Calculated properties

r2SCAN run on near-interfacial V_O defect with one F atom added, a-ZrO2 on a-Al2O3, depth in a-Al2O3 = 0.9 Å, relative to interface 1 (remark: one site in one model; includes a wider rearrangement of the stack; a lower structure may be missing; not checked against measurements) finished: binding energy of F relative to a free F atom (positive if bound), Fermi level at the VBM of amorphous ZrO2 = 3.62 eV, energy required to remove the F atom to a free atom, with the Fermi level at midgap of amorphous ZrO2 = 5.62 eV
DD-r²SCAN + one-dimensional multiphonon theory with HSE06 coupling run on zircon (ZrSiO4), point defect N(O), total magnetic moment 0 μB for q = +1 and 1 μB for q = 0 (remark: one charge is never the lowest (negative U); the same atoms are lower as another defect; a lower electronic state was found; the carrier changes its orbital on the way; one vibration describes it poorly; other routes probably dominate; such values missed their lab check badly, and real capture can be far faster) finished: σp(T = 300 K) for direct multiphonon capture of a hole at a defect of charge 0 = 1.7e-16 cm²